Computed values

* triclinic C14H16Cl2N2O6 (space group No. 2): r2SCAN+D3(BJ) (remark: doubtful) m_h* (harmonic average over directions) 5.450 m0
* rhombohedral Ga4Al3N3Sb4 (space group No. 160): LDA (remark: doubtful: it includes the strain energy of another functional's geometry) heat of formation -0.10 eV atom⁻¹
* Sr2CaNSb (space group Imma): BLYP+D3 (remark: doubtful: the gap is so narrow that the bands may be inverted) m_h* (harmonic average over directions) 0.175 m0
* Ga2ZrO5 (space group Cmcm): r²SCAN onset energy of strong light absorption (abs. coeff. 10/μm) 5.242 eV, reflectivity at 589 nm 11.18 %, real refractive index (589 nm) 2.005, 589 nm extinction coefficient 0.000, real refractive index (193 nm) 2.233, 193 nm extinction coefficient 0.916
* alpha-cristobalite SiO2 (space group P41212): PBEsol unit-cell parameter a 5.046 Å, c lattice constant 7.036 Å, density 2.227 g/cm³, mean distance to the closest neighbouring atom 1.620 Å, shortest Si–X distance (X any atom) 1.620 Å [experiment: a = 4.97, c = 6.93 Å (α-cristobalite, 298 K), density 2.3 g/cm³ (cristobalite, tetragonal)]
* tetragonal Ti3NbCu2 (space group No. 123), +2.4% biaxial strain in the (100) plane: PBEsol calculated bandgap energy 0.00 eV
* tetragonal Ba2MgF6 (space group No. 139), +1.5% shear strain between [001] and [100]: r²SCAN calculated bandgap energy 7.61 eV
* trigonal TiNb3S4Se4 (space group No. 156), at 6 GPa: rVV10 V/N 19.5 Å3/atom
* trigonal AgCu3Al6 (space group No. 156): mBEEF heat of formation -0.18 eV atom⁻¹
* NaYbF3 (space group Pm-3m): HSE06 (remark: 4f levels left out) calculated bandgap energy 7.11 eV
* hexagonal NaGaPH (space group No. 186): SCAN (remark: doubtful: it includes the strain energy of another functional's geometry) heat of formation -0.43 eV atom⁻¹
* orthorhombic Sn2SeTe (space group No. 31), on the lattice of Ge2SeTe: HSE06 electronic density of states near the Fermi level (within about 0.2 eV) 0.027 states/eV per atom
* hexagonal Sr2Zn3Al (space group No. 187), -2% biaxial strain in the (11-20) plane: PBEsol (remark: doubtful) E(ε) − E(0) 5.787 meV atom⁻¹
* tetragonal MgSc2Ir (space group No. 123): PET-OMat-S (machine-learned potential) B_0 60 GPa
* orthorhombic Ni2Se (space group No. 63), -1% uniaxial strain along [001]: r2SCAN+rVV10 electronic density of states near the Fermi level (within about 0.2 eV) 1.036 states/eV per atom, E(ε) − E(0) 0.467 meV atom⁻¹, uniaxial stress (tension positive) -0.981 GPa
* monoclinic Rb2HgSe2 (space group No. 12), on the lattice of Cs2HgSe2: PBEsol m_h* (harmonic average over directions) 1.104 m0